{"compound": "Tl₃Tb₅", "space_group": "I4/mcm, no. 140", "method": "DFT-r2SCAN", "mean Bader charge on terbium atoms [e]": 1.25, "mean Bader charge on thallium atoms [e]": -2.04}
{"compound": "SrSb₂", "space_group": "P2₁/m, no. 11", "method": "r²SCAN+rVV10", "mean Bader charge on strontium atoms [e]": 1.38, "mean Bader charge on antimony atoms [e]": -0.69}
{"compound": "LiY2MnS5", "space_group": "Cmc21", "method": "DFT-r2SCAN", "mean Bader charge on lithium atoms [e]": 0.89, "mean Bader charge on yttrium atoms [e]": 2.04, "mean Bader charge on manganese atoms [e]": 1.24, "mean Bader charge on sulfur atoms [e]": -1.24}
{"compound": "gallium bismide", "space_group": "Fm-3m, no. 225", "method": "r²SCAN+rVV10", "mean Bader charge on gallium atoms [e]": 0.09, "mean Bader charge on bismuth atoms [e]": -0.09}
{"compound": "BaPtCuAl", "space_group": "R3m", "method": "DFT-r2SCAN", "mean Bader charge on barium atoms [e]": 1.25, "mean Bader charge on platinum atoms [e]": -2.31, "mean Bader charge on copper atoms [e]": -0.54, "mean Bader charge on aluminum atoms [e]": 1.59}
{"compound": "Sr2Cu4Sn3Ge", "space_group": "P-4m2", "method": "DFT-r2SCAN", "mean Bader charge on strontium atoms [e]": 1.38, "mean Bader charge on copper atoms [e]": -0.37, "mean Bader charge on tin atoms [e]": -0.29, "mean Bader charge on germanium atoms [e]": -0.42}
{"compound": "Mn₂Bi₃O₇", "space_group": "P2₁, no. 4", "method": "r²SCAN+U", "mean Bader charge on bismuth atoms [e]": 1.88, "mean Bader charge on manganese atoms [e]": 1.64, "mean Bader charge on oxygen atoms [e]": -1.28}
{"compound": "SnPt₆Rh", "space_group": "P4/mmm, no. 123", "method": "DFT-r2SCAN", "mean Bader charge on rhodium atoms [e]": 0.33, "mean Bader charge on platinum atoms [e]": -0.26, "mean Bader charge on tin atoms [e]": 1.24}
{"compound": "LaRb₃O₃", "space_group": "Imma, no. 74", "method": "DFT-r2SCAN", "mean Bader charge on rubidium atoms [e]": 0.79, "mean Bader charge on lanthanum atoms [e]": 1.97, "mean Bader charge on oxygen atoms [e]": -1.44}
{"compound": "VCuTl₂Cl₆", "space_group": "P-3m1, no. 164", "method": "r²SCAN+U+rVV10", "mean Bader charge on thallium atoms [e]": 0.80, "mean Bader charge on copper atoms [e]": 0.73, "mean Bader charge on vanadium atoms [e]": 1.72, "mean Bader charge on chlorine atoms [e]": -0.68}
{"compound": "Ti₂Ba₃O₆", "space_group": "I4/mmm, no. 139", "method": "r²SCAN+U", "mean Bader charge on barium atoms [e]": 1.48, "mean Bader charge on titanium atoms [e]": 1.91, "mean Bader charge on oxygen atoms [e]": -1.38}
{"compound": "Ba2Cu2NpSe5", "space_group": "C2/m", "method": "r²SCAN+rVV10", "mean Bader charge on barium atoms [e]": 1.44, "mean Bader charge on copper atoms [e]": 0.35, "mean Bader charge on neptunium atoms [e]": 1.84, "mean Bader charge on selenium atoms [e]": -1.09}
{"compound": "Pd3PtZn6", "space_group": "P21/m", "method": "DFT-r2SCAN", "mean Bader charge on palladium atoms [e]": -0.52, "mean Bader charge on platinum atoms [e]": -0.85, "mean Bader charge on zinc atoms [e]": 0.40}
{"compound": "InAu₂MgSr", "space_group": "I-4m2, no. 119", "method": "DFT-r2SCAN", "mean Bader charge on strontium atoms [e]": 1.44, "mean Bader charge on magnesium atoms [e]": 1.50, "mean Bader charge on gold atoms [e]": -1.52, "mean Bader charge on indium atoms [e]": 0.08}
{"compound": "C₁₄H₁₄N₄O₃", "space_group": "P-1, no. 2", "method": "r²SCAN+rVV10", "mean Bader charge on carbon atoms [e]": 0.14, "mean Bader charge on hydrogen atoms [e]": 0.09, "mean Bader charge on oxygen atoms [e]": -0.72, "mean Bader charge on nitrogen atoms [e]": -0.27}
{"compound": "Pd9Ge2Bi", "space_group": "P4/mmm", "method": "DFT-r2SCAN", "mean Bader charge on palladium atoms [e]": -0.18, "mean Bader charge on germanium atoms [e]": 0.48, "mean Bader charge on bismuth atoms [e]": 0.70}
{"compound": "NpPb₂K₃S₆", "space_group": "C2/m, no. 12", "method": "r²SCAN+rVV10", "mean Bader charge on potassium atoms [e]": 0.81, "mean Bader charge on lead atoms [e]": 1.07, "mean Bader charge on neptunium atoms [e]": 2.05, "mean Bader charge on sulfur atoms [e]": -1.10}
{"compound": "AgYCaTe₃", "space_group": "P2₁/m, no. 11", "method": "r²SCAN+rVV10", "mean Bader charge on silver atoms [e]": -0.02, "mean Bader charge on calcium atoms [e]": 1.49, "mean Bader charge on yttrium atoms [e]": 1.85, "mean Bader charge on tellurium atoms [e]": -1.11}
{"compound": "RhNi₅Co₆", "space_group": "Cmmm, no. 65", "method": "DFT-r2SCAN", "mean Bader charge on cobalt atoms [e]": 0.18, "mean Bader charge on nickel atoms [e]": -0.12, "mean Bader charge on rhodium atoms [e]": -0.47}
{"compound": "AuNa₃O₃", "space_group": "P4₂/mnm, no. 136", "method": "DFT-r2SCAN", "mean Bader charge on sodium atoms [e]": 0.86, "mean Bader charge on gold atoms [e]": 0.90, "mean Bader charge on oxygen atoms [e]": -1.16}
{"compound": "YBi3Se6", "space_group": "P21/m", "method": "r²SCAN+rVV10", "mean Bader charge on yttrium atoms [e]": 1.96, "mean Bader charge on bismuth atoms [e]": 1.14, "mean Bader charge on selenium atoms [e]": -0.90}
{"compound": "In₂PtPdCa", "space_group": "P4/nmm, no. 129", "method": "DFT-r2SCAN", "mean Bader charge on calcium atoms [e]": 1.46, "mean Bader charge on palladium atoms [e]": -0.64, "mean Bader charge on platinum atoms [e]": -1.57, "mean Bader charge on indium atoms [e]": 0.38}
{"compound": "LaRhBi3", "space_group": "Pbcm", "method": "r²SCAN+rVV10", "mean Bader charge on lanthanum atoms [e]": 1.43, "mean Bader charge on rhodium atoms [e]": -0.54, "mean Bader charge on bismuth atoms [e]": -0.30}
{"compound": "ZnLa", "space_group": "Pnma, no. 62", "method": "DFT-r2SCAN", "mean Bader charge on lanthanum atoms [e]": 1.08, "mean Bader charge on zinc atoms [e]": -1.08}